Simulation summary

When Mn incorporated on the Ga sublattice complexed with S incorporated on the N sublattice (MnGa–SN) in wurtzite gallium mononitride (charge 0, spin 5/2, about Cs symmetry, nucleus: Ga with 4 N at 1.91 to 1.96 Å, 3.02 Å from the atom with the most spin, mean of 2 alike) is calculated with DD-PBE0 on HSE06 geometries, the quadrupole coupling eQVzz/h of ⁶⁹Ga is -8.40 MHz and the net spin on the atom (in its Voronoi cell) is 0.011 electrons.